Calculated properties

* non-crystalline ZrO<sub>2</sub> layer over a non-crystalline SiO<sub>2</sub> underlayer, O atom (bonded to 3 Zr at 1.97 to 2.60 Å; 1.5 Å from the defect's centre; 2.1 Å into the amorphous ZrO2 from the interface) at an O vacancy (charge 0; 2.8 Å into the amorphous ZrO2 from the interface) in a stack: PBEsol ΔSCF on HSE06 geometries (remark: atoms' shifts narrowly missed their lab check; one small model of the interface; includes a wider rearrangement of the stack; atoms move off their sites) change in the same atom's O 1s binding energy on introducing the defect -0.49 eV, initial-state O 1s binding energy shift relative to the same atom in the defect-free structure -0.29 eV, contribution of final-state screening to the oxygen 1s XPS shift compared with the same atom without the defect -0.20 eV
* bare Al(111), ordered monolayer of the thiol C7H8S (R-SH → RS* + ½ H2, R = benzyl), 3.63 molecules per nm², 1 per cell: BEEF-vdW on rev-vdW-DF2 geometries (remark: this kind of calculation missed its lab check; such changes were mostly too negative; a thicker slab binds a little more weakly) Φ<sub>coated</sub> − Φ<sub>uncoated</sub> -0.63 eV
* beta-Ga<sub>2</sub>O<sub>3</sub>, nearest-neighbor Hf<sub>Ga</sub>–Zn<sub>Ga</sub> pair, charge 0, on the Ga site with 6 O at 1.94 to 2.07 Å, atom: O with 1 Ga at 1.83 Å, 1 Hf at 1.97 Å and 1 Zn at 2.09 Å, 2.0 Å from the defect: HSE06 ΔSCF on r2SCAN geometries (remark: such values missed their lab check) ΔE<sub>B</sub>(O 1s) relative to the same site in the perfect lattice -0.05 eV, O 1s binding energy minus its site-averaged value in the defect-free lattice -0.28 eV
* sapphire (Al<sub>2</sub>O<sub>3</sub>), Ru<sub>Al</sub>, charge -2, spin 1/2, about C1 symmetry, nucleus: O with 3 Al at 1.75 to 1.90 Å and 1 Ru at 2.30 Å, 2.3 Å from the atom with the most spin: DD-PBE0 on HSE06 geometries (remark: this charge is never the stable one) ¹⁷O A<sub>iso</sub> -95.1 MHz, uniaxial hyperfine constant b of the oxygen-17 nucleus (A∥ = a + 2b) -13.1 MHz, electric quadrupole interaction constant eQV_zz/h of O-17 2.57 MHz, Voronoi atomic spin population ρ 0.087 electrons
* sinoite (Si<sub>2</sub>N<sub>2</sub>O), nearest-neighbor B<sub>Si</sub>–O<sub>N</sub> pair, q = +1, S = 1/2, approximately C1 symmetry: HSE06 hybrid DFT N↑ − N↓ summed over all B atoms -0.01 electrons, N↑ − N↓ summed over all N atoms 0.94 electrons, N↑ − N↓ summed over all O atoms 0.08 electrons, N↑ − N↓ summed over all Si atoms -0.01 electrons
* (100)-oriented Si<sub>0.5</sub>Ge<sub>0.5</sub> with a bare surface (tilted dimers, p(2×2) superstructure), F atom (bonded to C; one of 6 alike) of intact adsorbed hexafluorobutadiene, adsorbate coverage of 0.82 per nm²: r2SCAN+rVV10 (remark: one random arrangement of the alloy) d(F–C) 1.38 Å, vertical position with respect to the top non-H surface atom prior to adsorption 1.9 Å
* Si–Si bond-breaking reaction between HF and the silicon model molecule SiH<sub>3</sub>-SiH<sub>3</sub> in H2O solution, 2 extra explicit H2O, [etchant] = 1 M, associative pathway: ωB97M-V/SMD//B3LYP-D4 (remark: this method missed its lab check; the change with temperature is unreliable) maximum Gibbs energy rise from the reactants or any minimum to a later transition state at 80 °C 123.0 kJ/mol, decadic logarithm of the Eyring–Polanyi rate per bond in s⁻¹ at 80 °C with etchant at 1 mol dm⁻³ -5.3
* the reaction C2* → 2 C* on Ir(100): RPBE//rev-vdW-DF2 intrinsic activation energy of the surface step, from the adsorbed reactant 1.15 eV
* polar Pca2_1 ZrO<sub>2</sub>(001) slab between the (110) faces of two molybdenum electrodes shorted together, 8 cation planes thick, bcc Mo strained to fit the film, abrupt single-domain model, polarization counted from cubic fluorite, with 1/2 O added and 1/2 H added for each outermost cation at its top interface: PBEsol with a finer k-mesh on r2SCAN+rVV10 geometries (remark: not checked against measurements) energy difference between polarization states (up minus down) -0.14 J m⁻²
* amorphous In-Zn oxide (In:Zn = 2:1), O atom (bonded to 2 In and 2 Zn; to 2 In and 3 Zn without the defect; 3.76 Å from the defect) at interstitial H (charge -1; as H on metal; nearest metals In at 1.8 Å, In at 2.0 Å, Zn at 2.9 Å, Zn at 3.1 Å and In at 3.4 Å): HSE06 on r2SCAN geometries (remark: such values missed their lab check; a learned potential made the glass; usually not the lowest form at this charge) C_Q (e²qQ/h) of ¹⁷O 1.62 MHz
* elementary reaction Al(C<sub>2</sub>H<sub>5</sub>)<sub>3</sub>(ads) + ZrF<sub>4</sub>(ads) → Al(C<sub>2</sub>H<sub>5</sub>)<sub>3</sub>F(ads) + ZrF<sub>3</sub>(ads) on the Al-terminated (110) surface of ZrAl<sub>3</sub> (D0_23): harmonic transition-state theory on r2SCAN+rVV10//rev-vdW-DF2 (remark: the same calculation in rev-vdW-DF2 missed its lab check on barriers; the barrier may be too low, as DFT didn't follow the whole path) log10 of the forward rate constant in site⁻¹ s⁻¹ at 200 °C and unit coverages -3.7, log10 of the forward rate constant in site⁻¹ s⁻¹ at 300 °C and unit coverages -0.4, log10 of the forward rate constant in site⁻¹ s⁻¹ at 400 °C and unit coverages 1.8, log10 k<sub>b</sub> (s⁻¹ per site, unit coverages) at 300 °C 5.2
* the transition state of the gas-phase silylation CuI + Si2Cl6 → Cu(SiCl3) + SiCl3I, singlet path: ωB97X-D3(BJ) length of the Cu-I bond being cleaved 2.39 Å, Cu-I Mayer bond order (breaking bond) 0.91, d(Si–Si) of the breaking bond 3.35 Å, Mayer bond-order index for the dissociating Si-Si bond 0.11, interatomic distance R(Cu-Si) of the incipient bond 2.24 Å, Cu–Si Mayer bond order (forming bond) 0.78